First-principles data

compound; case; functional; dipole moment [D]; HOMO energy [eV]; calculated HOMO-LUMO gap [eV]; zero-point energy [kJ/mol]; standard entropy at 298 K [J/(mol K)]; harmonic wavenumber of the strongest infrared band [cm-1]
gaseous Cu(nacnac)(NCMe); NCMe: acetonitrile, nacnac: N,N'-dimethyl-2,4-pentanediiminato; PBE0-D3(BJ); 5.88; -4.58; 4.01; 630.6; 553; 1543